First-principles data

adsorbate-free CoSi₂(111) cut to expose an intact Si-Co-Si sandwich layer, surface Co atom (bonded to 7 Si, and to C of the adsorbate; 0.2 Å below the adsorbate-free surface's top heavy atom) beside intact adsorbed Mo(CO)6, coverage 0.91 × 10¹⁴ cm⁻²; r2SCAN+rVV10 (remark: at best metastable, as a reacted form is lower); d_min(Co–Si): 2.30 Å; maximum bond distance r_max(Co–Si): 2.67 Å; interatomic distance of the Co-C bond (substrate to adsorbate): 1.77 Å